DFT results

r2SCAN-L predicts that Co4Ni4AsP3 (I4mm) (at 5 GPa) has an average DOS within approximately ±0.4 eV of the Fermi level of 0.377 states/eV per atom.
r2SCAN predicts that orthorhombic Ni4CuAgAl2 (Cmmm) has an average DOS within approximately ±0.4 eV of the Fermi level of 0.396 states/eV per atom, a highest zone-center phonon frequency of the computed cell of 331.5 cm^-1 and a mixing energy relative to Ni2CuAl and Ni2AgAl in the I4/mmm structure of 11.10 meV/atom.